Computed values

Within DFT (r2SCAN), tetragonal Al2Ba2Co2F3 (space group No. 129) (spin polarization neglected) is found to have a bulk modulus of 72 GPa.